First-principles data

With HSE06 on r²SCAN geometries, we obtain for heavily scandium-doped AlN (P63mc, 2.78% of the aluminum replaced, 1.3×10²¹ dopant atoms/cm³) (periodic array of neutral dopants, at the undoped r2SCAN lattice, no spin-orbit coupling) (remark: not checked against measurements) a shift of the valence band edge on doping (aligned at the host's cores) of -0.049 eV, a spectral weight kept by the valence band edge of 99 %, a share of the valence band edge on Sc of 1.0 %, a shift of the conduction band edge on doping (aligned at the host's cores) of 0.005 eV, a spectral weight kept by the conduction band edge of 99 % and a share of the conduction band edge on Sc of 0.6 %.

With PBE0-D3(BJ)//ωB97X-D3(BJ), we obtain for the gas-phase protolysis GeCl4 + (CH3)2NNH2 → GeCl3NHN(CH3)2 + HCl a reaction enthalpy at 298 K of 32.0 kJ/mol.

Calculations on an O atom (neighbours In at 2.15 Å (which has 5 O), In at 2.21 Å (5 O), In at 2.22 Å (5 O), In at 2.38 Å (6 O); 2.33 Å from the defect) at an O vacancy (charge 0; the missing O was bonded to 2 In and 1 Ga; nearest metals Ga at 1.6 Å, In at 2.0 Å, In at 2.6 Å, In at 3.1 Å and In at 3.4 Å) in a-InGaO (In:Ga = 2:1) with LAK on r²SCAN geometries (remark: such values missed their lab check; a learned potential made the glass) yield a quadrupole coupling C_Q of ¹⁷O of 2.20 MHz and a field-gradient asymmetry η of 0.78.

With CCSD(T) with measured sublimation enthalpies, we obtain for the reaction WCl6(g) + 3 H2O(g) → W(s) + 3/2 O2(g) + 6 HCl(g) a reaction enthalpy at 298 K of 7.39 eV.